Within DFT-r2SCAN, VSi2 (space group #70) is found to have a mean interband ε2 from 800 to 2500 nm of 14. Zr5P2Se4 (space group #166) was studied in r2SCAN+rVV10, where its mean interband ε2 from 800 to 2500 nm equals 28. Within DFT-r2SCAN, Ca2Pd8As (space group #38) is found to have a mean interband ε2 from 800 to 2500 nm of 40. Within DFT-r2SCAN, ZrTiSn (space group #129) is found to have a mean interband ε2 from 800 to 2500 nm of 27. LaRhPN (space group #129) was studied in DFT-r2SCAN, where its mean interband ε2 from 800 to 2500 nm equals 14. Within DFT-r2SCAN, Ir2GeSi (space group #31) is found to have a mean interband ε2 from 800 to 2500 nm of 10. Zr5Pb3Si (space group #193) was studied in DFT-r2SCAN, where its mean interband ε2 from 800 to 2500 nm equals 24. Sc4Ru5Ga (space group #123) was studied in DFT-r2SCAN, where its mean interband ε2 from 800 to 2500 nm equals 19. Fe2CoPtN (space group #123) was studied in DFT-r2SCAN, where its mean interband ε2 from 800 to 2500 nm equals 31. Within DFT-r2SCAN, Sc3Mg3CuGe2 (space group #189) is found to have a mean interband ε2 from 800 to 2500 nm of 26. Mg5Au3Zn (space group #193) was studied in DFT-r2SCAN, where its mean interband ε2 from 800 to 2500 nm equals 63. Within DFT-r2SCAN, Sc3NiAl3Sn2 (space group #189) is found to have a mean interband ε2 from 800 to 2500 nm of 19. Within DFT-r2SCAN, TiNbC2 (space group #123) is found to have a mean interband ε2 from 800 to 2500 nm of 8.8. Hf3PdCu2Al3 (space group P-62m) was studied in DFT-r2SCAN, where its mean interband ε2 from 800 to 2500 nm equals 34. LaIr2Al2 (space group #129) was studied in DFT-r2SCAN, where its mean interband ε2 from 800 to 2500 nm equals 27. Within DFT-r2SCAN, Nb4GaC2 (space group #63) is found to have a mean interband ε2 from 800 to 2500 nm of 36.